{"formula": "HfSiO4 (hafnium(IV) silicate)", "sg": "#141", "case": "fluorine in an interstitial position, in the lowest-energy configuration along its migration path", "xc": "hybrid DFT (HSE06)", "remark": "a rival form or path lies close; not checked against measurements", "min eig(P_ij), elastic dipole tensor, q = +1, E_F − E_VBM = 0 (positive for expansion) [eV]": 3.9, "middle eigenvalue of the elastic dipole tensor, charge state +1, E_F at the valence band maximum (positive for lattice expansion) [eV]": 17.9, "highest elastic dipole principal value for the defect with charge +1, Fermi level at the top of the valence band (expansion positive) [eV]": 21.0}
{"formula": "the reaction NH3* → NH2* + H* on Si-terminated CoSi2(111)", "xc": "rev-vdW-DF2", "remark": "this method missed its lab check; a stray imaginary mode, so a lower structure may lie near", "barrier height from the adsorbed reactant to the transition state [eV]": 0.94, "energy of the activated complex relative to the reactant in the gas phase [eV]": 0.07}
{"formula": "amorphous oxide with a metal composition of In:Ga:Zn = 2:1:2", "case": "In atom (bonded to 5 O; 2.51 Å from the defect) at interstitial H (charge +1; as a hydroxyl; nearest metals In at 2.5 Å, In at 2.7 Å, In at 2.8 Å, Zn at 2.8 Å and In at 2.9 Å)", "xc": "DFT (r2SCAN)", "remark": "such values missed their lab check, which had only other elements; a learned potential made the glass; includes a lasting rearrangement of the glass", "¹¹⁵In quadrupole coupling C_Q (eQV_zz/h) [MHz]": 207, "asymmetry parameter of the nuclear quadrupole interaction": 0.83}
{"formula": "In_Si in free-standing monolayer MoSi2N4", "xc": "hybrid DFT (HSE06)", "remark": "such sites, shapes and spins missed their lab check", "M_tot (spin only, q = -2) [Bohr magnetons]": 1, "distance from In to the nearest N atom, charge state q = -2 [Å]": 2.12, "Bader net charge on indium in charge state -2 [e]": 1.16}
{"formula": "isolated neutral Mg–Rb atom pair", "case": "lowest electronic state found, relative to the separated-atom limit", "xc": "scalar-relativistic r2SCAN", "remark": "not checked against measurements", "interatomic potential at 1.8 Å [eV]": 7.540, "interatomic potential at 2 Å [eV]": 4.625, "interatomic potential at 2.2 Å [eV]": 2.983, "interatomic potential at 2.4 Å [eV]": 1.972, "interatomic potential at 2.6 Å [eV]": 1.320, "interatomic potential at 2.8 Å [eV]": 0.797}
{"formula": "Rh(CH2CHCH2)2* → Rh(CH2CHCH2)* + CH2CHCH2* reaction on silicon-terminated MnP-type RhSi(011) (axes b < a < c)", "xc": "harmonic transition-state theory on rev-vdW-DF2", "remark": "this method missed its lab check on barriers", "log10 of the rate constant of the forward reaction in s⁻¹ at 200 °C": 8.9, "log10 of the rate constant of the forward reaction in s⁻¹ at 300 °C": 9.7, "log10 of the rate constant of the forward reaction in s⁻¹ at 400 °C": 10.3, "log10 of the reverse rate coefficient in s⁻¹ per surface site at 300 °C, for unit coverages of the reacting species": 4.2}
{"formula": "isolated neutral Cs–Hg atom pair", "case": "CM-frame energies, classical scattering off the repulsive wall of the lowest electronic state found", "xc": "scalar-relativistic PBE0", "remark": "not checked against measurements", "cross section for momentum transfer at an energy of 100 eV [Å²]": 6.13, "cross section for momentum transfer at an energy of 300 eV [Å²]": 3.99, "cross section for momentum transfer at an energy of 1000 eV [Å²]": 2.33, "cross section for momentum transfer at an energy of 3000 eV [Å²]": 1.30}
{"formula": "BN", "sg": "F-43m", "case": "interstitial Fe, charge +2, no free-carrier scattering", "xc": "HSE06 (partly with r2SCAN force constants) + T-matrix and Boltzmann transport", "remark": "the same calculation in r2SCAN missed its lab check on dopants that give free carriers; the defect's scattering is probably a little low; rough, as it's largely extrapolated to long waves; from a small supercell, whose images affect the defect strongly; rough, as a distortion around the defect is nearly unstable", "300 K lattice thermal conductivity at a defect density of 1E21 cm-3 [W/mK]": 42.5}
{"formula": "the gas-phase dissociative electron attachment e⁻ + CHF2CF2CHF2 → CHF2CFCHF2⁻ + F", "case": "parent molecule: 1,1,2,2,3,3-hexafluoropropane", "xc": "B2GP-PLYP-D3(BJ)//ωB97X-D3(BJ)", "remark": "not checked against measurements", "thermochemical threshold at 0 K [eV]": 2.93}
{"formula": "gas-phase reaction InH2(NHtBu) → InH2(NH2) + Me2C=CH2", "xc": "CCSD(T)//PBE0-D3(BJ)", "remark": "not checked against measurements", "ΔH_rxn at 298 K [kJ/mol]": 63.7}
{"formula": "GaSb (gallium(III) antimonide)", "sg": "#216", "case": "(110) antiphase boundary, repeat distance 30 Å", "xc": "HSE06 on r2SCAN geometries", "remark": "not checked against measurements", "calculated decrease in band gap [eV]": 0.183, "valence band maximum relative to that of the perfect crystal [eV]": 0.168, "conduction band offset relative to the perfect crystal (positive upward) [eV]": -0.015, "calculated band gap of the perfect crystal [eV]": 0.763}
{"formula": "ZnCl + Br⁺ + 2e⁻ channel in the electron ionization of gas-phase ZnClBr", "xc": "PBE0-D3(BJ)//ωB97X-D3(BJ)", "remark": "not checked against measurements", "thermochemical threshold at 0 K [eV]": 15.57}
{"formula": "corundum-type gallium sesquioxide", "case": "aluminum in an interstitial position", "xc": "hybrid DFT (HSE06)", "shortest Al–O separation, defect charge +3 [Å]": 1.89}
{"formula": "isolated neutral As–Re atom pair", "case": "lowest electronic state found, relative to the separated-atom limit", "xc": "scalar-relativistic Hartree-Fock", "remark": "not checked against measurements; lacks spin-orbit coupling, which matters here", "interatomic potential at 1 Å [eV]": 195.4, "interatomic potential at 1.1 Å [eV]": 126.0, "interatomic potential at 1.2 Å [eV]": 82.71, "interatomic potential at 1.3 Å [eV]": 54.50, "interatomic potential at 1.4 Å [eV]": 35.61, "interatomic potential at 1.5 Å [eV]": 22.75}
{"formula": "CBrI3 → CI3 + Br (gas phase)", "xc": "CCSD(T)//ωB97X-D3(BJ)", "remark": "not checked against measurements", "bond dissociation energy at 0 K [eV]": 2.14}
{"formula": "Si (elemental silicon)", "case": "boron–carbon defect pair (B_Si–C_i), charge 0, spin 1/2, about C2v symmetry, nucleus: Si with 4 Si at 2.34 to 2.36 Å, 6.57 Å from the atom with the most spin, mean of 4 alike", "xc": "DD-PBE0 on HSE06 geometries", "spin density integrated over the atom's Voronoi cell [electrons]": 0.005}
{"formula": "amorphous InGaZnO4 with 6.9 OH per nm²", "case": "reaction SiMe3(NMe2) → SiMe3* + NMe2* (SiMe3(NMe2) = (dimethylamino)trimethylsilane), 1.16 nm² cell, gas at 10 Pa", "xc": "transition-state theory on HSE06-D3(BJ)//r2SCAN+rVV10", "remark": "r2SCAN+rVV10 missed its lab check on sticking probabilities; a lower path may exist; one patch of a glass that a learned potential made; the slab has a lower form; with estimated vibrations", "log10(k/s⁻¹) from the adsorbed state at 250 °C": 1.9}
{"formula": "amorphous oxide with a metal composition of In:Ga:Zn = 4:2:3", "case": "In atom (bonded to 5 O; 2.58 Å from the defect) at interstitial H (charge +1; as a hydroxyl; nearest metals In at 2.6 Å, In at 2.6 Å, In at 2.7 Å, Ga at 2.8 Å and In at 3.0 Å)", "xc": "LAK on r2SCAN geometries", "remark": "such values missed their lab check, which had only other elements; a learned potential made the glass", "¹¹⁵In quadrupole coupling C_Q (eQV_zz/h) [MHz]": 228}
{"formula": "Cl_O defect in a-In-Ga-Zn-O with a cation ratio of In:Ga:Zn = 1:3:2", "case": "charge -1, as a chloride ion, with two electrons trapped near it, with Cl bonded to Ga at 2.47 Å, Zn at 2.65 Å", "xc": "DFT (r2SCAN)", "remark": "a learned potential made the glass; the ion has left its site, so it's more like an interstitial near a neutral vacancy", "ω_max of the defect (harmonic, host fixed) [cm^-1]": 225, "net charge on that Cl (Bader partitioning) [e]": -0.66}
{"formula": "reaction between neutral C6H15NO3 and the [Cu(H2O)4]⁺ cation in water that yields [Cu(C6H15NO3)(H2O)]⁺ and releases 3 H2O", "case": "ligand, in any protonation state: triethanolamine", "xc": "r2SCAN-D4/SMD//B3LYP-D4 with no outer waters", "remark": "the same calculation in ωB97M-V/SMD missed its lab check; the method's mean absolute error on like measurements is 8.8 log units", "log10 of the association constant at 25 °C": 8.6}
{"formula": "wurtzite AlN with Be on 12.5% of the cation sites and Si on 12.5% of the cation sites", "case": "stress-free, one quasi-random Al36Be6Si6N48 cell", "xc": "DFT (LDA)", "remark": "not checked against measurements", "lattice constant a [Å]": 3.037, "unit-cell parameter c [Å]": 4.868}
{"formula": "amorphous Ga-Zn oxide (Ga:Zn = 1:5)", "case": "Zn atom (neighbours O at 1.91, 1.94, 1.96 and 2.04 Å; nearest metal Zn at 3.13 Å; 2.82 Å from the defect) at an O vacancy holding two H (charge +1; as two H on metals; the missing O was bonded to 2 Ga and 1 Zn; nearest metals Ga at 1.7 Å, Zn at 1.8 Å, Ga at 2.9 Å, Zn at 3.5 Å and Zn at 3.5 Å)", "xc": "HSE06 on r2SCAN geometries", "remark": "a learned potential made the glass; the isotropic part lacks core polarization; this form is never the stable one in HSE06", "Fermi contact term a_iso for ⁶⁷Zn [MHz]": -5.1, "⁶⁷Zn HFC tensor principal value of least magnitude [MHz]": -5.0, "intermediate-magnitude ⁶⁷Zn A-tensor principal component [MHz]": -5.0, "largest-magnitude principal value of the ⁶⁷Zn hyperfine tensor [MHz]": -5.2}
{"formula": "N_O defect in a-In-Ga-Zn-O with a cation ratio of In:Ga:Zn = 10:1:1", "case": "O site with Ga–O = 1.87 Å and In–O = 2.19, 2.31 Å before defect formation", "xc": "HISS", "remark": "a learned potential made the glass; not checked against measurements, and a related check on crystals missed; one site in one model", "transition level (+/-) below E_c [eV]": 0.74, "transition level (+/-) above E_v [eV]": 2.24}
{"formula": "an isolated pair of neutral Cl and Os atoms", "case": "lowest electronic state found, relative to the separate atoms", "xc": "scalar-relativistic PBE0", "remark": "not checked against measurements", "interatomic potential at 0.3 Å [eV]": 7517.3, "interatomic potential at 0.35 Å [eV]": 5033.0, "interatomic potential at 0.4 Å [eV]": 3480.5, "interatomic potential at 0.45 Å [eV]": 2452.3, "interatomic potential at 0.5 Å [eV]": 1763.1, "interatomic potential at 0.6 Å [eV]": 974.1}